Calculated properties

Q: What does PET-OMat-S (machine-learned potential) give for orthorhombic Mn3FeCo2Ni6 in Pmm2 (-2% biaxial strain in the (001) plane)?
A: The volume is 11.0 Å³ per atom.